Calculated properties

At the r2SCAN+rVV10 level, Zn4Se3S [P-43m] shows a weighted surface energy of the Wulff shape of 0.58 J m-2, an area fraction of the dominant facet family in the Wulff shape of 99 %, an ECS flatness of 1, a degree of elongation of the equilibrium particle shape of 1, an ECS sphericity of 0.909 and an E<sub>form</sub> (5 nm NP) of -0.754 eV per atom. In experiments on MgGeO3 (R-3), the bulk modulus is 187 GPa (ilmenite, powder, isothermal, K' assumed 4, cubic anvil press XRD). According to r2SCAN+rVV10, ilmenite-type MgGeO3 [R-3] has a bulk elastic modulus of 192 GPa.